compound, space group, theory, remark, "E_mix (ref. SrScCuTe3 and SrScAgTe3, both Cmcm) [meV atom⁻¹]"
AgCuSc2Sr2Te6, "Amm2, #38", PBE0, doubtful: it includes the strain energy of another functional's geometry, 0.513